Calculated properties

| formula | space group | case | method | remark | result |
|---|---|---|---|---|---|
| copper dialuminide | I4/mcm, No. 140 | bromine hopping between interstitial positions, at the highest saddle for diffusion along [001], Br next to 5 Al, host Al displaced off the lattice sites | DFT-r2SCAN | - | lower vibrational energy ħω of Br perpendicular to the migration path (host atoms fixed) 13 meV; upper local-mode energy ħω_⊥ of bromine transverse to the path (frozen host) 26 meV |
| aqueous [Sb(HO2)3(OH)3]⁻ | - | octahedral, singlet, ligand bound by 3 O, protonated at O ×3; ligand, in any protonation state: peroxide | B3LYP-D4/C-PCM with no outer waters | - | minimum bond distance r(Sb–O_lig) 2.058 Å; longest bond length from Sb to the ligand's O 2.078 Å; shortest Sb–O(hydroxo) bond distance 1.994 Å; length of the longest antimony–hydroxide bond 2.040 Å |
| the gas-phase silylation MoO2F2 + SiH2Cl2 → MoO2(SiHCl2)F + HF | - | - | ωB97M-V//ωB97X-D3(BJ) | - | ratio of the Eckart tunneling-corrected to the uncorrected rate constant for the highest TS at 100 °C 2.1; ratio of the Eckart tunneling-corrected to the uncorrected rate constant for the highest TS at 200 °C 1.6; ratio of the Eckart tunneling-corrected to the uncorrected rate constant for the highest TS at 300 °C 1.4; ratio of the Eckart tunneling-corrected to the uncorrected rate constant for the highest TS at 400 °C 1.2 |
| cubic diamond (carbon) | - | tin on a lattice site, neutral, 1e20 defects/cm³ | HSE06 (partly with r2SCAN force constants) + T-matrix and Boltzmann transport | the same calculation in r2SCAN missed its lab check; from a small supercell, whose images affect the defect strongly | phononic thermal conductivity kph at 200 K 685 W/mK; phononic thermal conductivity kph at 400 K 473 W/mK; phononic thermal conductivity kph at 600 K 434 W/mK |
| Au2Ga | Cmc21 | r2SCAN structure, axes a < c < b | PBEsol + Boltzmann transport with a constant mean free path | not checked against measurements | three-axis average of the transverse orbital MR at a field-mean free path product of 100 T nm 3.8 %; three-axis average of the transverse orbital MR at a field-mean free path product of 1000 T nm 97 %; longitudinal Lorentz-force magnetoresistance Δρ/ρ0 (three-axis mean, B × mean free path = 100 T nm) 2.0 %; longitudinal Lorentz-force magnetoresistance Δρ/ρ0 (three-axis mean, B × mean free path = 1000 T nm) 33 % |
| a free-standing (110) film of 4 cation layers cut from rutile (P42/mnm) TiO2 | - | 2×1 cell, with 2 × (O replaced by 2 F) on each face per 38 Å² cell | PBEsol on r2SCAN+rVV10 geometries | not checked against measurements | γ_surf (mean of both faces, relative to the crystal and free HF and H2O at 0 K) -0.46 J m⁻²; reaction energy relative to the bare film per O replaced by 2 F, consuming HF and releasing H2O (negative if favorable) -1.175 eV; size of the vacuum-level shift from one face to the other 0.00 eV |
| amorphous InGaZnO4 of low density (5.53 g/cm³) | - | Ga atom (bonded to 4 O; 3.76 Å from the defect) at an O vacancy holding one H (charge -1; as H on metal; the missing O was bonded to 1 Ga and 2 Zn; nearest metals Ga at 1.8 Å, Zn at 2.1 Å, Zn at 2.6 Å, In at 2.9 Å and Ga at 3.1 Å) | DFT-r2SCAN | such values missed their lab check; a learned potential made the glass; the structure isn't a minimum in HSE06; it may ionize in a larger cell; metals trap two of the electrons, and in HSE06 such forms are almost never as stable as charge +1; includes a lasting rearrangement of the glass | C_Q(⁷¹Ga) -13.0 MHz; quadrupole asymmetry parameter η 0.66 |
| alpha-cobalt metal | - | diffusion of the Si(Co)-V(Co) complex, path: the lowest for long-range travel within one plane | DFT-PBEsol | - | diffusion energy barrier 0.75 eV |